## Cl substituting for Mo at the coincidence interface of tetragonal MoSi2(110) with Si-terminated 3C-SiC(111), most stable site, one solute atom per 0.71 nm², matched at 4:9 surface cells, rotated by 0.1°, SiC strained by -2% and -2.3%
r²SCAN results
remark: an idealized interface, with no sites tried inside the SiC
shortest Cl-Si distance from the solute: 2.19 Å
shortest Cl-C distance from the solute: 2.84 Å
net Bader charge of the Cl solute: -0.95 e
Hirshfeld-projected local moment on the Cl impurity atom: 0.00 Bohr magnetons
Voronoi volume of the Cl solute: 16.3 Å^3

## Cl substituting for W at the (114)[1-10] symmetric tilt grain boundary in C11b WSi2, most stable site, one solute atom per 0.82 nm²
r²SCAN results
shortest Cl-Si distance from the solute: 2.16 Å
shortest Cl-W distance from the solute: 2.46 Å
net Bader charge of the Cl solute: -0.91 e
Voronoi volume of the Cl solute: 16.4 Å^3